Computed values

r²SCAN with HSE06 band edges predicts that a film of Lu₃Si₅ on Si (111), with Mg segregation (remark: this method failed its lab check) has an electron barrier of 0.28 eV and a hole barrier of 0.84 eV.
r²SCAN with hybrid band edges predicts that the 4H-SiC/a-Hf₀.₉Tm₀.₁O₁.₉₅ interface (remark: a learned potential made the glass; this method failed a lab check: barrier for electrons; 4f levels left out) has an electron barrier of 0.715 eV.